DFT results

Formula & Space group & Functional & Remark & ΔH_f [eV atom⁻¹] \\
\hline
Sr2HfTiO6 & P4mm & WC & doubtful: it includes the strain energy of another functional's geometry & -3.32 \\